DFT results

GGA-PBEsol gives ZnAl2SnN4 (space group I-4) a low-frequency dielectric constant of 10.2.
GGA-PBEsol gives ZnCdMgS3 (space group #160) (uniaxial strain ∥ [11-20]: +2%, transverse dimensions constant) a low-frequency dielectric constant of 8.8.